DFT results

Task: estimate the HSE06 result for MnTe [P63/mmc] (at 6 GPa).
Answer: net magnetic moment μ 0.00 μB per atom

Task: estimate the RPBE result for trigonal SnReS4 [#156].
Answer: net magnetic moment μ 0.14 μB per atom

Q: What does PBE give for hexagonal LiCr3Fe3P4 [#187]?
A: The net magnetic moment μ is 0.54 μB per atom.

Q: What does PBEsol give for monoclinic CdMnS2 [#8] (ε_[100] = +2.4%, uniaxial)?
A: The net magnetic moment μ is 1.25 μB per atom.

Task: estimate the PBEsol0 result for trigonal Cd4Mn2S3Se3 [#156].
Answer: net magnetic moment μ 0.83 μB per atom

Q: What does r2SCAN give for hematite (Fe2O3) ((0001) plane strained biaxially by +1.5%)?
A: The net magnetic moment μ is 0.00 μB per atom.
In experiments on unstrained Fe2O3 (α (hematite), R-3c), the saturation moment per atom is 0.002 μB (in a saturating field, along perpendicular to [111], weak ferromagnetic moment of canted antiferromagnet).

Q: What does r2SCAN give for Ag2CoMn3O8 [R3m]?
A: The net magnetic moment μ is 0.00 μB per atom.

Q: What does PBEsol give for rhombohedral Cs4MnAs2Cl12 [#166] (ε_[1-100] = +1.5%, uniaxial)?
A: The net magnetic moment μ is 0.26 μB per atom.

Q: What does vdW-DF-cx give for VO2(B)?
A: The net magnetic moment μ is 0.33 μB per atom.

Task: estimate the PBEsol result for tetragonal Co4FePt3 [#139] ((001) plane strained biaxially by +1%).
Answer: net magnetic moment μ 1.36 μB per atom

Task: estimate the PBEsol result for tetragonal CuMgO2 [#123] (in the unit cell of CuMnO2).
Answer: net magnetic moment μ 0.00 μB per atom

Task: estimate the PBE result for tetragonal NiMo [#123] (in the unit cell of NiFe).
Answer: net magnetic moment μ 0.00 μB per atom

Task: estimate the PW91 result for triclinic NaMnO2 [#2].
Answer: net magnetic moment μ 0.00 μB per atom

Q: What does TPSS give for monoclinic V2WTiO8 [#6] (in the unit cell of Nb2WTiO8)?
A: The net magnetic moment μ is 0.29 μB per atom.

Task: estimate the LDA+U result for orthorhombic CdZnMn4O8 [#22] ((001) plane strained biaxially by -1.5%).
Answer: net magnetic moment μ 0.00 μB per atom

Q: What does LDA (VWN) give for monoclinic Hf3VS8 [#10]?
A: The net magnetic moment μ is 0.08 μB per atom.